Formula, System, Method, Remark, Result
low-density a-InGaZnO₄ model with ρ = 5.53 g·cm⁻³, "In atom (bonded to 5 O at 2.05 to 2.39 Å), non-defective cell, melt-quench realization 4", HSE06 on r2SCAN geometries, "such values missed their lab check, which had only other elements; a learned potential made the glass", quadrupole coupling C_Q of ¹¹⁵In 239 MHz
atomic iodine adsorbed on the clean (111) facet of Cu, 1.14/nm² coverage, rev-vdW-DF2, -, shortest bond from adsorbate I to surface Cu 2.68 Å
substitutional Ti at the Mo site 4.6 Å below the Si-terminated (10-11) surface of hexagonal MoSi₂, -, BEEF-vdW on rescaled rev-vdW-DF2 geometries, the same calculation in rev-vdW-DF2 missed its lab check on pure metals, "substitution energy (Ti taken from solid Ti, Mo returned to solid Mo) -0.24 eV"
polar Pca2₁ orthorhombic HfO₂, "(001) film, biaxial strain ε = +2%, lowest-lying unconstrained +P to −P path found, 32 f.u.", DFT (LDA), not checked against measurements; the path passes a structure below both polar states; its saddle is one of uniform reversal, switching barrier 43.5 meV per formula unit
transition state of the gas-phase oxygen transfer CuCl + N2O → CuOCl + N2, "S = 1 pathway, step 1 of 2", ωB97X-D3(BJ), -, N-O distance (bond that the reaction breaks) 1.23 Å; N-O Mayer bond order (bond that the reaction breaks) 1.51; Cu-O distance (bond that the reaction forms) 2.70 Å; Cu-O Mayer bond order (bond that the reaction forms) 0.20
bare W(110) surface, "Si atom (in H7NSi3; bonded to 2 H and N, and to 2 W of the surface; Si-N 1.83 Å, Si-surface W 2.51 to 2.70 Å) of reacted trisilylamine (split into H8NSi3 (on W) and H (on W)), adsorption density 0.88 nm⁻²", PBEsol ΔSCF on r2SCAN+rVV10 geometries, not checked against measurements; other products may be lower, "core-level Si 2p3/2 binding-energy shift (relative to Si bonded to 3 H and N in gaseous SiH3(NSi2H6), after adding the adsorbate-free surface's work function) -2.04 eV"
second TS of H₂SO₄-promoted hydrolytic Si–N bond scission in aqueous Si(OH)₃-N(SiH₃)₂ (a molecular model of silicon nitride), "3 further explicit waters, etchant at 1 mol/L, its parts already together, associative path; at this point: H transfer", B3LYP-D4/C-PCM, -, Si-N distance (bond to the leaving group) 2.002 Å; magnitude of the imaginary frequency 700 cm-1
"WOCl₄/hydroxylated m-ZrO₂(-111), bridging OH density 4.5 nm⁻²", "undissociated, 0.75 molecules/nm²", RPBE-D3//r2SCAN+rVV10, not checked against measurements; a bond of the surface opens, adsorption energy (negative if bound) -1.76 eV
pristine Ru(0001), "reaction HfCl4 → HfCl3* + Cl* at a full inhibitor layer of 2,2,6,6-tetramethyl-3,5-heptanedione (enol) (bound by Hthd → C11H19O2* + ½ H2; 1.9 per nm²), simulation cell cross-section 1.57 nm²", optB88-vdW//r2SCAN+rVV10, "not checked against measurements; a higher saddle may lie on the way; other bonds change too; the inhibitors move aside, over an unknown barrier", "transition-state energy (relative to the separated reactants) -2.37 eV; shift of the transition-state energy by the inhibitor (inhibited less uninhibited surface, each at its best site) -0.13 eV"
Σ29 (520)[001] symmetric tilt grain boundary in fcc Ir, -, r2SCAN + Landauer transport, this method missed its lab check; may not be converged, specific resistance 0.713 fΩ m²; mean electron reflection probability 59.3 %; Landauer conductance per area 0.8320 ×10¹⁵ S/m²
non-polar orthorhombic (Pbcn) ZrO2 with Sc on 6.25% of the cation sites and F on 3.12% of the anion sites, "stress-free, one quasi-random Zr30Sc2O62F2 cell", DFT-PBEsol, not checked against measurements, energy relative to the polar Pca21 phase 109.6 meV per formula unit
pristine Mo(110), "reaction Mo(NtBu)2(NMe2)2 → Mo(NtBu)2(NMe2)* + NMe2* (Mo(NtBu)2(NMe2)2 = bis(tert-butylimido)bis(dimethylamido)molybdenum) at a full inhibitor layer of 3-hexyne (bound by hexyne → C6H9* + ½ H2; 3.3 per nm²), surface cell area 1.54 nm², p = 10 Pa", transition-state theory on r2SCAN+rVV10, "not checked against measurements; from a constrained structure, not a true saddle; with estimated vibrations", Arrhenius activation energy of the reaction from the adsorbed state (250 °C) 3.79 eV; log10 of the prefactor of the reaction from the adsorbed state in s⁻¹ (250 °C) 8.5; log10 of the rate constant of the reaction from the adsorbed state in s⁻¹ (250 °C) -28.0; log10 of the reaction probability per collision (250 °C) -41.1
anatase polymorph of TiO₂, "(100) film at +1% biaxial strain, space group Imma, the ideal anatase cell's axes", r2SCAN+rVV10, not checked against measurements, lattice constant a 3.743 Å; lattice constant b 3.813 Å; lattice constant c 9.623 Å; volume per formula unit 34.34 Å³
Si, "pair made of a substitutional aluminum dopant and a substitutional sulfur dopant, charge 0, spin 1/2, about Cs symmetry, nucleus: Si with 1 S at 2.30 Å and 3 Si at 2.34 to 2.38 Å, 4.16 Å from the atom with the most spin, mean of 2 alike", r2SCAN on HSE06 geometries, the isotropic part lacks core polarization, isotropic ²⁹Si hyperfine coupling a -7.65 MHz; axial ²⁹Si hyperfine coupling b (A∥ = a + 2b) -4.21 MHz
amorphous SiO2 with 4.1 OH per nm², "reaction O-H* + MoCl5 → O-MoCl4* + HCl at a full inhibitor layer of methanesulfonic acid (bound by MeSO3H + OH* → CH3SO3* + H2O; 3.4 per nm²), less one molecule per cell,, 1.45 nm² cell", r2SCAN+rVV10, not checked against measurements; one patch of a glass that a learned potential made; the slab has a lower form, reaction energy (from the separated reactants to the adsorbed products) 0.64 eV
"aqueous conversion of [ZrF4(H2O)4] (dodecahedral, singlet) to [ZrF4(H2O)3] (capped octahedral, singlet)", mass-balanced with liquid-phase water, ωB97M-V/SMD//B3LYP-D4 with no outer waters, not checked against measurements, standard Gibbs energy change at 25 °C 0.6 kJ/mol